Simulation summary

compound	symmetry	system	functional	remark	result	expt.
AlZnMgCa	F-43m	at a pressure of 1.5 GPa	PET-OMAD-S (machine-learned potential)	without LO-TO splitting	highest-frequency Γ mode without LO–TO splitting 267 1/cm	-
SnZrHfS<sub>6</sub>	P312	-	HSE06+D3(BJ)	-	volume per atom 21.7 Å3/atom	-
TaLiNaCsS<sub>4</sub>	I-4	at a pressure of 3 GPa	GGA-PBEsol	-	volume per atom 24.3 Å3/atom	-
strontium carbonate	C2/m	-	HSE06+BSE	-	lowest direct exciton binding energy 2.152 eV; BSE refractive index at 589 nm 1.734	SrCO3 (aragonite type, Pnma): refractive index = 1.62 (average over the principal directions)
fcc lead	-	-	WC	-	D(E) averaged from about 0.2 eV below to about 0.2 eV above E<sub>F</sub> 0.492 states/eV per atom; Fermi-surface average of v<sub>F</sub> 14.31 10⁵ m/s	-
Co<sub>3</sub>Si	Pm-3m	-	GGA-PBEsol	-	net magnetization 0.27 Bohr magnetons per atom	-
SnCd<sub>2</sub>Cs<sub>2</sub>Te<sub>4</sub>	C2/m	-	MS0	-	volume per atom 38.9 Å3/atom	-
AlB2-type ZrB2	P6/mmm	+1.5% shear strain between [0001] and [1-100]	GGA-PBEsol	-	D(E) averaged from about 0.2 eV below to about 0.2 eV above E<sub>F</sub> 0.109 states/eV per atom; orientationally averaged ρλ figure of merit 22.53 10⁻¹⁶ Ω m²; ΔE vs. the undeformed cell 1.866 meV/atom; stress in shear 3.968 GPa	-
PtMn<sub>2</sub>Ge	P4/mmm	-	MS-B86bl	-	volume per atom 13.5 Å3/atom	-
CdCu<sub>2</sub>SiSe<sub>2</sub>Te<sub>2</sub>	Fmm2	-	r2SCANh	-	calculated E<sub>g</sub> (direct) 1.129 eV	-
Zn<sub>2</sub>RhBa	R3m	using the BaRhCu<sub>2</sub> cell parameters	GGA-PBEsol	-	D(E) averaged from about 0.2 eV below to about 0.2 eV above E<sub>F</sub> 0.470 states/eV per atom; Fermi-surface average of v<sub>F</sub> 4.262 10⁵ m/s; direction-averaged Drude plasma frequency 3.655 eV; intraband plasma frequency ω<sub>p</sub> (E ∥ ab) 4.130 eV; unscreened plasma frequency along c 2.446 eV; orientationally averaged ρλ figure of merit 20.27 10⁻¹⁶ Ω m²	-
AgNiY<sub>2</sub>	Amm2	-	GGA-PBEsol	without LO-TO splitting	highest-frequency Γ mode without LO–TO splitting 188 1/cm	-